Crystal	Symmetry	Functional	Remark	Result	measured
C8H16BaN4O9S2	P-1	hybrid DFT (HSE06)	-	computed least direct gap 3.99 eV; computed band gap with spin-orbit coupling 3.96 eV	-
Ra2CeTaO6	C2/m	hybrid DFT (HSE06)	-	computed least direct gap 2.49 eV	-
Rb3CePm2S6	C2/m	r²SCAN+rVV10	4f levels left out	computed least direct gap 0.71 eV	-
TlFeO3	Pnma	hybrid DFT (HSE06)	-	computed least direct gap 1.89 eV; computed band gap with spin-orbit coupling 1.51 eV	-
MnCmGe2O7	Cmme	r²SCAN+U	-	computed least direct gap 1.70 eV; computed band gap with spin-orbit coupling 0.95 eV	-
ZnInAlSe4	I-4	hybrid DFT (HSE06)	-	computed least direct gap 2.55 eV; computed band gap with spin-orbit coupling 2.41 eV; computed least direct gap with spin-orbit coupling 2.41 eV	-
Li3CeBi2S6	C2/m	hybrid DFT (HSE06)	-	computed least direct gap 2.83 eV	-
SrCeSiO5	C2/c	hybrid DFT (HSE06)	-	computed least direct gap 4.18 eV; computed band gap with spin-orbit coupling 4.07 eV; computed least direct gap with spin-orbit coupling 4.07 eV	-
YMnCl6	C2	hybrid DFT (HSE06)	-	computed least direct gap 1.60 eV	-
Ba2GdGaS5	P-1	hybrid DFT (HSE06)	-	computed least direct gap 3.24 eV	-
Rb2Ca3Br8	C2/m	hybrid DFT (HSE06)	-	computed least direct gap 5.87 eV; computed band gap with spin-orbit coupling 5.72 eV	-
SrGe3Cl8	Cm	hybrid DFT (HSE06)	-	computed least direct gap 3.29 eV; computed band gap with spin-orbit coupling 3.23 eV	-
Rb2PbNpS4	P2/m	hybrid DFT (HSE06)	-	computed least direct gap 1.85 eV	-
CaLaAl3O7	P2_1	hybrid DFT (HSE06)	-	computed least direct gap 6.17 eV; computed band gap with spin-orbit coupling 6.00 eV	-
BaAgSeI	R-3m	r²SCAN+rVV10	-	computed least direct gap 1.85 eV; computed band gap with spin-orbit coupling 1.76 eV	-
KNaEuNbO5	P4/nmm	hybrid DFT (HSE06)	-	computed least direct gap 3.60 eV	-
Rb2PbMnCl6	Fm-3m	hybrid DFT (HSE06)	-	computed least direct gap 4.08 eV; computed band gap with spin-orbit coupling 3.54 eV	-
KNa2LiH4	Cmcm	hybrid DFT (HSE06)	-	computed least direct gap 5.10 eV; computed band gap with spin-orbit coupling 4.80 eV	-
YCu3Te3	R-3	hybrid DFT (HSE06)	-	computed least direct gap 1.79 eV; computed band gap with spin-orbit coupling 1.05 eV; computed least direct gap with spin-orbit coupling 1.52 eV	YCu3Te3 (trigonal, P-3): band gap = 0.72 eV (thermal gap from conductivity)
KBaVCl6	P-31c	r²SCAN+U+rVV10	-	computed least direct gap 1.62 eV	-
CsAgCdTe2	I-4m2	r²SCAN+rVV10	-	computed least direct gap 1.46 eV; computed band gap with spin-orbit coupling 1.25 eV	-
CeZnAsO	P4/nmm	hybrid DFT (HSE06)	-	computed least direct gap 1.25 eV	-
Sr2NpHfO6	C2/m	hybrid DFT (HSE06)	-	computed least direct gap 3.77 eV	-
Ag2Cr3TaS8	P2/m	DFT (r2SCAN)	-	computed least direct gap 0.93 eV; computed band gap with spin-orbit coupling 0.85 eV	-